Calculated properties

With r²SCAN, we obtain for hexagonal BaH$_6$F$_8$ in P$\bar{6}$2c, no. 190 a V$_{zz}$ at the Ba nucleus of -0.44 ×10²¹ V/m², a η of the EFG at Ba of 0.00, a size of the Ba NMR quadrupolar coupling C$_Q$ of 2.50 MHz and a highest nuclear quadrupole resonance frequency of barium of 1.25 MHz. Calculations on rhombohedral LiTl$_2$V$_3$F$_{12}$ in R$\bar{3}$m, no. 166 with r²SCAN+U yield a V$_{zz}$ at the Li nucleus of 0.057 ×10²¹ V/m², a η of the EFG at Li of 0.00, a size of the Li NMR quadrupolar coupling C$_Q$ of 0.055 MHz, a highest nuclear quadrupole resonance frequency of lithium of 0.027 MHz, a V$_{zz}$ at the Tl nucleus of 1.45 ×10²¹ V/m² and a η of the EFG at Tl of 0.00.